DFT results

| Crystal | Symmetry | System | Theory | Remark | Result |
|---|---|---|---|---|---|
| the gas-phase dissociation Al(NH2)2 → Al(NH2) + NH2 | - | - | B2GP-PLYP-D3(BJ)//ωB97X-D3(BJ) | not checked against measurements | 0 K bond dissociation energy 2.66 eV |
| α-quartz SiO2 | P3221 | C on Si's site next to F on O's site, charge 0, spin 1/2, about C1 symmetry, nucleus: Si with 4 O at 1.61 to 1.64 Å, 2.66 Å from the atom with the most spin | r2SCAN on HSE06 geometries | - | integrated spin magnetization in the atom's Voronoi volume 0.004 electrons |
| otherwise clean Si(001)-2×1 with an in-plane strain of +3.0% | - | reaction H* + H* → H2(g) (recombinative desorption) at the two atoms of one dimer (Si-H and Si-H), surface cell area 2.51 nm² | HSE06-D3(BJ)//r2SCAN+rVV10 | r2SCAN+rVV10 missed its lab check on barriers | activation energy E_a 2.46 eV; activation energy of the reverse reaction starting from the adsorbed products 0.43 eV |
| reduced-density amorphous InGaZnO₄ (ρ = 5.53 g cm⁻³) | - | O atom (of those within 4 Å) whose 1s level changes most at an O vacancy (charge 0) | r2SCAN with a full core hole | such values missed their lab check; a learned potential made the glass; some sites may ionize in a larger cell; some sites include a lasting rearrangement of the glass | ⟨E_onset⟩ of the O K edge (mean of 16 sites, σ_abs = 0.25 Mb, broadening 1 eV, aligned to exp. ZnO peak) 531.89 eV; lowest site-resolved O K-edge NEXAFS onset (16 sites, threshold of 0.25 Mb, spectra broadened by 1 eV and calibrated to the experimental peak of ZnO) 531.05 eV; 16-site maximum of the O K-shell photoabsorption threshold E_th (0.25 Mb crossing, 1 eV smearing, calibrated to the experimental ZnO peak position) 532.47 eV; standard deviation (1σ) of the O K-edge absorption onset over 16 sites 0.46 eV; onset energy of oxygen K-shell absorption (0.25 Mb crossing, 1 eV spectral broadening, calibrated with the measured ZnO peak, average of the 3 atoms with bonds to 2 Ga and 1 Zn) 532.29 eV; O K-edge XAS leading-edge position at a cross section of 0.25 Mb, averaged across the 5 absorbing atoms each bonded to 1 In, 1 Ga and 1 Zn, with 1 eV broadening and energies calibrated to the measured ZnO peak 531.74 eV |
| bixbyite O₃Y₂ | - | Zn substituting for Y, charge -1, on the Y site with 6 O at 2.28 Å, atom: Y with 6 O at 2.23 to 2.34 Å, 3.4 Å from the defect | r²SCAN | - | ground-state q_Bader(Y) 2.20 e; defect-induced change in the Bader charge on yttrium 0.00 e |
| amorphous indium gallium zinc oxide with an atomic ratio of In:Ga:Zn = 5:1:3 | - | In atom (bonded to 5 O; to 6 O without the defect; 2.72 Å from the defect) at interstitial H (charge -1; as a hydroxyl; nearest metals Zn at 2.4 Å, In at 2.6 Å, In at 2.7 Å, In at 2.7 Å and In at 2.8 Å) | r²SCAN | such values missed their lab check, which had only other elements; a learned potential made the glass; it may ionize in a larger cell; metals trap two of the electrons, and in HSE06 such forms are almost never as stable as charge +1 | indium-115 quadrupolar coupling C_Q -171 MHz; electric-field-gradient (EFG) asymmetry η 0.12 |
| monoclinic O₂Zr | - | S substituting for O, O sublattice position coordinated by 3 Zr atoms, mean separation 2.09 Å, total spin magnetization 0 μB (charge state +6), 1 μB (charge state +5), metastable state of the +6 defect | HISS | it has rearranged away from the named sites; one charge is never the lowest (negative U); an unsure charge correction; the host also self-traps holes; such values missed their lab check | vertical photoionization energy for hole emission from charge state +6 5.17 eV |
| (0001) face of ruthenium with 25% of its hcp hollows filled by oxygen in a 2×2 superstructure | - | O atom (bonded to H and C; donating an H bond to O) of intact adsorbed HCOOH, coverage 0.99 × 10¹⁴ cm⁻² | r2SCAN+rVV10 | - | d(O–H) 1.01 Å; d(O–C) 1.29 Å; hydrogen-bond distance from the donated H to the O acceptor 1.55 Å; height above the topmost non-hydrogen atom of the adsorbate-free surface 2.2 Å |
| Si adatom layer on CoSi₂(110) terminated by both Co and Si atoms | - | 1.21 nm² surface supercell | rev-vdW-DF2 | lies above a mixture of thinner and denser layers in rev-vdW-DF2 | work function of the adsorbate-covered surface at 2.5 per nm² 4.91 eV; mean Bader partial charge summed over each adsorbate, at 2.5 adsorbates per square nanometer 0.14 e; work function of the adsorbate-covered surface at 4.9 per nm² 4.78 eV; mean Bader partial charge summed over each adsorbate, at 4.9 adsorbates per square nanometer 0.17 e; work function of the adsorbate-covered surface at 7.4 per nm² 4.79 eV; mean Bader partial charge summed over each adsorbate, at 7.4 adsorbates per square nanometer 0.09 e |
| product complex of the gas-phase reaction RuCp2 + SiCl(OSiH3)3 → RuCpCl + Si(OSiH3)3(cyclo[CHCHCHCHCH]) | - | singlet; second reactant: a molecular model of a chloride; surface modeled: silica | r2SCAN-D4//ωB97X-D3(BJ) | not checked against measurements | enthalpy at 298 K with respect to the infinitely separated reactants 105.0 kJ/mol |
| 2-atom Ir cluster on bare C54-TiSi2(001) | - | putative global minimum, including any reaction with the surface | r2SCAN+rVV10 | may include a change of the surface itself; it reacts with the surface, and a lower structure may well be missing; the thin slab distorts; the surface is metastable, as it has a lower form | shortest Ir-Ir bond length in the cluster 2.73 Å; nearest-neighbor distance to a surface Si atom 2.35 Å; net atomic charge summed over the cluster, Bader method -4.15 e; Σm_Hirshfeld over the cluster atoms (spin only) 0.0 Bohr magnetons; adhesion energy from a single-point free-cluster reference at the supported geometry (positive if bound) 14.70 eV |
| one Fe atom on free-standing monolayer h-BN with a six-atom hole (one ring) whose 6 rim atoms each carry one H | - | - | RPBE on r2SCAN+rVV10 geometries | the same calculation in r2SCAN+rVV10 missed its lab check; a lower path may be missing | transition-state energy relative to the isolated atom, for passage through the sheet 0.49 eV; ΔE_TS for passing through the sheet (ref. adatom on pristine sheet) 0.34 eV |
| reaction Al(CH3CH(CH2)CH3)3* + TiCpCl3* → Al(CH3CH(CH2)CH3)3Cl* + TiCpCl2* on Al-terminated γ-TiAl(110) | - | - | harmonic transition-state theory on optB88-vdW//rev-vdW-DF2 | the same calculation in rev-vdW-DF2 missed its lab check on barriers; the program warned about an electronic state; only an estimate, as no saddle converged | log10(k_rev/s⁻¹) at 300 °C, per site at unit coverages -1.5 |
| Ge dangling bond back-bonded to three Ge atoms near the GeO₂/Ge(001) interface | - | 1.5 Å into the Ge from interface 2, total charge 0, reaction: Ge• + H2O → Ge-OH + H | r2SCAN+rVV10 | one path at one site in one model; the released atom ends up bonded, not free; an end point may not be fully relaxed; the path dips below its end; not checked against measurements | energy of reaction (final minus initial state) 1.02 eV |
| CH₃CH on W(110) | - | - | rev-vdW-DF2 | - | d_min(C–W), adsorbate C to surface W 2.16 Å; d_min(H–W), adsorbate H to surface W 2.00 Å; longest C-H bond length in the adsorbate 1.18 Å; d(C–C) in the adsorbate 1.51 Å |
| hydroxylated m-HfO₂(001) (7.6 bridging OH nm⁻²) after exchange of 1.9 OH nm⁻² for Cl | - | surface unit cell of 1.05 nm² | HSE06//r2SCAN+rVV10 | - | vacuum level shift relative to the unmodified surface, referenced to the electrostatic potential deep in the slab 0.24 eV |